Calculated properties

Within LDA, Zn3HgTe4 [P-43m] (remark: doubtful: it includes the strain energy of another functional's geometry) is found to have an excess enthalpy over a mechanical mixture of F-43m ZnTe and F-43m HgTe of 9.753 meV per atom.